Simulation summary

Calculations on hexagonal LaYPt4Sn2 (P-6m2) with DFT (r2SCAN) yield an electric field gradient Vzz at La of -7.17 ×10²¹ V/m², an EFG asymmetry (La) of 0.00, a magnitude of CQ(La) of 35.7 MHz, a highest NQR transition frequency for La of 7.66 MHz, an electric field gradient Vzz at Y of -3.81 ×10²¹ V/m² and an EFG asymmetry (Y) of 0.00. Calculations on tetragonal SrCo2Al9 (I4_1/amd) with DFT (r2SCAN) yield a reflectance (λ = 450 nm) of 53 %, a reflectance (λ = 550 nm) of 58 %, a reflectance (λ = 633 nm) of 59 % and a reflectance (λ = 650 nm) of 58 %. With DFT (r2SCAN), we obtain for orthorhombic Pb2OsO5 (Immm) a Fermi-level density of states of 0.38 per eV per atom. With r²SCAN+rVV10, we obtain for monoclinic K2PbPuSe4 (P2/m) an electron density-of-states effective mass of 5.7 m₀, an electron effective density of states (Nc) at 300 K of 3.4e+20 cm⁻³, an energy separation to the next conduction band of the same spin of 0.07 eV, a mh of 1.1 m₀, a hole density-of-states effective mass of 1.4 m₀ and an effective density of states at the valence band edge at 300 K of 4.1e+19 cm⁻³.